Within r2SCAN with HSE06 band edges, a vacancy on the O sublattice in yttrium oxytelluride (Y2O2Te) [I4/mmm, tetragonal] (in the growth that favours it most) (remark: further charges may be stable) is found to have a formation energy for EF in the middle of the band gap of -0.40 eV.

Within hybrid DFT (HSE06), Si on V's site in SrV2O6 [C2/m] (remark: The perfect crystal gains by a distortion that a defect or a carrier set off in another calculation, so it is probably unstable at 0 K, and these numbers are for the undistorted form) is found to have a (2+/+) thermodynamic transition level above the valence band edge of 0.68 eV, a (2+/+) thermodynamic transition level below the conduction band edge of 3.32 eV, a (+/-) thermodynamic transition level above the valence band edge of 1.80 eV and a (+/-) thermodynamic transition level below the conduction band edge of 2.19 eV.

Eu replacing Hg in MgHgCd2S4 [I-42m, tetragonal] (in the growth that favours it most) was studied in r2SCAN+rVV10 with HSE06 band edges, where its formation energy for EF in the middle of the band gap equals 1.05 eV.

Within r2SCAN+rVV10, the (100) surface of Bi(TeO3)I [P21/c] (ending in I over Te, from the bulk band edges) is found to have an EA of 3.76 eV.

Within DD-RSH-CAM, a Cu-on-Mg antisite in CuMgVO4 [Cmcm, orthorhombic] is found to have a (+/0) thermodynamic transition level above the valence band edge of 2.05 eV, a (+/0) thermodynamic transition level below the conduction band edge of 2.03 eV, a (0/-) thermodynamic transition level above the valence band edge of 3.61 eV and a (0/-) thermodynamic transition level below the conduction band edge of 0.47 eV.

N replacing O in SrSc2(SeO3)4 [P-1, triclinic] (site 2i at 0.28 0.02 0.68) was studied in hybrid DFT (HSE06), where its (3+/2+) thermodynamic transition level above the valence band edge equals 1.31 eV, its (3+/2+) thermodynamic transition level below the conduction band edge equals 4.31 eV, its (0/-) thermodynamic transition level above the valence band edge equals 1.88 eV and its (0/-) thermodynamic transition level below the conduction band edge equals 3.75 eV.

Zr replacing Er in Er2MgSe4 [Fd-3m, cubic] was studied in r2SCAN+rVV10 with HSE06 band edges (remark: further charges may be stable), where its spectral width of the emission at room temperature (h⁺ capture, initial q = 0) equals 0.31 eV.

La replacing Zr in ordered Hf0.5Zr0.5O2 [Cmmm, orthorhombic] was studied in DD-RSH-CAM (remark: further charges may be stable), where its emission linewidth at room temperature for electron capture by the 0 charge state equals 0.73 eV.

Within r2SCAN with HSE06 band edges, Mg on Cu's site in delafossite CuScO2 [R-3m] (in the growth that favours it most) is found to have a formation energy for EF in the middle of the band gap of 2.81 eV.

When MoO3 (Pnma) is measured, the electron affinity is 6.4 eV. The (010) facet of molybdic anhydride (MoO3) [Pc, monoclinic] (terminated by O over a half-occupied layer of O and O, from the bulk band edges) was studied in hybrid DFT (HSE06), where its EA equals 7.43 eV.

Ba8Rh2Au [C2/m, monoclinic] was studied in r2SCAN+rVV10, where its energy per unit area required to peel a layer from the bulk equals 36.4 meV/Å², its exfoliation energy per atom equals 226 meV per atom, its monolayer DOS at EF equals 0.82 per eV per atom, its Φ_monolayer equals 2.49 eV and its layer thickness between outermost atomic planes equals 4.76 Å.

Mo on Zr's site in ZrO2 [Pca21] was studied in r2SCAN with HSE06 band edges, where its emission linewidth at room temperature for electron capture by the +1 charge state equals 0.64 eV.

Within r2SCAN+rVV10, the (20-1) facet of ordered SiSe1.5S0.5 [Cm, monoclinic] (terminated by Se over S and, on the other side, terminated by Se over Se and 2 Si) is found to have an average surface energy of 0.12 J/m2 and an average isotropic surface stress (positive = tensile) of 0.0 N/m.

The (100) facet of Pd3Ga7 [Im-3m, cubic] (terminated by Pd4Ga4 over PdGa4) was studied in DFT (r2SCAN), where its work function Φ equals 4.36 eV.

Within DFT (r2SCAN), a random solid solution of Ti3.75Sc1.25Ge4 [Pnma, orthorhombic] is found to have a mixing enthalpy ΔH_mix of 39.5 meV per atom, a mixing enthalpy interaction parameter of 0.379 eV per shared site, a net spin magnetization of 0.02 μ_B/atom, a crystal density of 5.77 g/cm3 and a unit-cell volume increase over the Vegard value of -0.3 %.

Within r2SCAN with HSE06 band edges, N on O's site in tetragonal YOF [P4/nmm] (in the growth that favours it most) is found to have a formation energy in the +3 charge state with the Fermi level at the valence band maximum of -3.19 eV, a formation energy in the +2 charge state with the Fermi level at the valence band maximum of -1.86 eV, a formation energy in the 0 charge state with the Fermi level at the valence band maximum of 2.37 eV and a formation energy in the -1 charge state with the Fermi level at the valence band maximum of 4.69 eV.